amorphous indium gallium zinc oxide with an atomic ratio of In:Ga:Zn = 3:1:1, In atom (bonded to 5 O at 2.06 to 2.28 Å), sample 6, generated by quenching, no defect introduced by DFT (r2SCAN) (remark: such values missed their lab check, which had only other elements; a learned potential made the glass) → ¹¹⁵In quadrupole coupling C_Q (eQV_zz/h) -302 MHz, EFG asymmetry parameter η 0.49
InGaZnO4 (amorphous, quench rate = 3 K/ps), In atom (with a share of the trapped electrons; neighbours O at 2.05, 2.20 and 2.29 Å; H at 1.79 Å; nearest metal In at 2.85 Å; 1.79 Å from the defect) at an O vacancy with one H 2.9 Å away (charge -1; as H on metal; the missing O was bonded to 3 In; the metals nearest to the vacant site are In at 1.9 Å, In at 1.9 Å, In at 2.0 Å, Zn at 2.9 Å and Ga at 3.5 Å) by DFT (r2SCAN) (remark: such values missed their lab check, which had only other elements; a learned potential made the glass; metals trap two of the electrons, and in HSE06 such forms are almost never as stable as charge +1; includes a lasting rearrangement of the glass) → ¹¹⁵In quadrupole coupling C_Q (eQV_zz/h) 208 MHz, EFG asymmetry parameter η 0.71
amorphous In-Zn-O with In:Zn = 1:1, In atom (bonded to 6 O; 4.00 Å from the defect) at an O vacancy holding one H (charge -1; as H on metal; the missing O was bonded to 1 In and 2 Zn; nearest metals Zn at 1.7 Å, Zn at 1.9 Å, In at 2.1 Å, Zn at 3.3 Å and Zn at 3.5 Å) by LAK on r²SCAN geometries (remark: such values missed their lab check, which had only other elements; a learned potential made the glass; it may ionize in a larger cell; metals trap two of the electrons, and in HSE06 such forms are almost never as stable as charge +1; the sign means little, as η is near 1) → ¹¹⁵In quadrupole coupling C_Q (eQV_zz/h) -157 MHz
amorphous In-Zn-O with In:Zn = 5:1, In atom (bonded to 6 O; to 5 O without the defect; 2.47 Å from the defect) at interstitial H (charge -1; as a hydroxyl; nearest metals In at 2.5 Å, In at 2.5 Å, In at 2.6 Å, In at 2.9 Å and In at 2.9 Å) by LAK on r²SCAN geometries (remark: such values missed their lab check, which had only other elements; a learned potential made the glass; the structure isn't a minimum in HSE06; it may ionize in a larger cell; metals trap two of the electrons, and in HSE06 such forms are almost never as stable as charge +1; includes a lasting rearrangement of the glass) → ¹¹⁵In quadrupole coupling C_Q (eQV_zz/h) 268 MHz
amorphous indium gallium zinc oxide with an atomic ratio of In:Ga:Zn = 3:2:1, In atom (bonded to 6 O; 3.00 Å from the defect) at interstitial H (charge -1; as H on metal; nearest metals Zn at 1.8 Å, In at 1.9 Å, Ga at 2.6 Å, Ga at 3.0 Å and In at 3.0 Å) by LAK on r²SCAN geometries (remark: such values missed their lab check, which had only other elements; a learned potential made the glass; usually not the lowest form at this charge) → ¹¹⁵In quadrupole coupling C_Q (eQV_zz/h) -137 MHz
amorphous indium gallium zinc oxide with an atomic ratio of In:Ga:Zn = 1:1:2, In atom (bonded to 5 O at 2.07 to 2.20 Å), sample 7, generated by quenching, no defect introduced by HSE06 on r²SCAN geometries (remark: such values missed their lab check, which had only other elements; a learned potential made the glass) → ¹¹⁵In quadrupole coupling C_Q (eQV_zz/h) 137 MHz
amorphous In-Ga-Zn oxide (In:Ga:Zn = 4:1:1), In atom (with a share of the trapped electrons; neighbours O at 2.17, 2.18, 2.20 and 2.26 Å; H at 2.12 Å; nearest metal In at 2.69 Å; 1.79 Å from the defect) at an O vacancy holding one H (charge -1; as H on metal; the missing O was bonded to 4 In; nearest metals In at 1.8 Å, In at 2.1 Å, In at 2.5 Å, In at 2.5 Å and Ga at 3.4 Å) by HSE06 on r²SCAN geometries (remark: such values missed their lab check, which had only other elements; a learned potential made the glass; it may ionize in a larger cell; metals trap two of the electrons, and in HSE06 such forms are almost never as stable as charge +1) → ¹¹⁵In quadrupole coupling C_Q (eQV_zz/h) -203 MHz, EFG asymmetry parameter η 0.15
amorphous In2O3, In atom (neighbours O at 2.04, 2.09, 2.12 and 2.12 Å; nearest metal In at 3.10 Å; 3.42 Å from the defect) at interstitial H (charge +1; as a hydroxyl; nearest metals In at 2.6 Å, In at 2.6 Å, In at 2.6 Å, In at 2.7 Å and In at 2.8 Å) by HSE06 on r²SCAN geometries (remark: such values missed their lab check, which had only other elements; a learned potential made the glass) → ¹¹⁵In quadrupole coupling C_Q (eQV_zz/h) 232 MHz, EFG asymmetry parameter η 0.24
amorphous indium gallium zinc oxide with an atomic ratio of In:Ga:Zn = 10:1:1, In atom (bonded to 5 O; to 6 O without the defect; 2.24 Å from the defect) at an O vacancy with one H 2.7 Å away (charge -1; as H on metal; the missing O was bonded to 3 In; the metals nearest to the vacant site are Ga at 1.6 Å, In at 2.1 Å, In at 2.1 Å, In at 2.2 Å and In at 3.9 Å) by HSE06 on r²SCAN geometries (remark: such values missed their lab check, which had only other elements; a learned potential made the glass; it may ionize in a larger cell; metals trap two of the electrons, and in HSE06 such forms are almost never as stable as charge +1) → ¹¹⁵In quadrupole coupling C_Q (eQV_zz/h) -269 MHz
amorphous In-Zn-O with In:Zn = 2:1, In atom (bonded to 5 O and 1 H; to 6 O without the defect; 2.27 Å from the defect) at an O vacancy holding one H (charge +1; as H on metal; the missing O was bonded to 4 In; nearest metals In at 1.9 Å, In at 2.4 Å, In at 2.4 Å, In at 2.8 Å and Zn at 3.5 Å) by HSE06 on r²SCAN geometries (remark: such values missed their lab check, which had only other elements; a learned potential made the glass) → ¹¹⁵In quadrupole coupling C_Q (eQV_zz/h) 282 MHz
amorphous In-Ga-O with In:Ga = 1:2, In atom (bonded to 5 O at 2.07 to 2.33 Å), sample 3, generated by quenching, no defect introduced by HSE06 on r²SCAN geometries (remark: such values missed their lab check, which had only other elements; a learned potential made the glass) → ¹¹⁵In quadrupole coupling C_Q (eQV_zz/h) 286 MHz
amorphous In-Ga-O with In:Ga = 3:1, In atom (bonded to 5 O; 3.87 Å from the defect) at interstitial H (charge -1; as H on metal; nearest metals Ga at 1.7 Å, In at 2.0 Å, Ga at 2.6 Å, In at 3.6 Å and Ga at 3.7 Å) by HSE06 on r²SCAN geometries (remark: such values missed their lab check, which had only other elements; a learned potential made the glass; usually not the lowest form at this charge; the sign means little, as η is near 1) → ¹¹⁵In quadrupole coupling C_Q (eQV_zz/h) 113 MHz